First-principles data

surface dissociation step Hf(NH3)I* + * → Hf(NH2)I* + H* on Hf/N-terminated HfN(100) by optB88-vdW//rev-vdW-DF2 (remark: this method puts whole depositions too far uphill) → reaction energy (each species adsorbed separately) -1.88 eV
zinc-blende GaAs (F-43m), interstitial Cl, charge +1 by HSE06 (remark: from a small supercell, whose images affect the defect strongly) → distance from Cl to As (the nearest As) 2.23 Å, distance from Cl to Ga (the nearest Ga) 2.29 Å, distance from Cl to As (the 2nd nearest As) 2.88 Å, distance from Cl to Ga (the 2nd to 3rd nearest Ga) 3.09 Å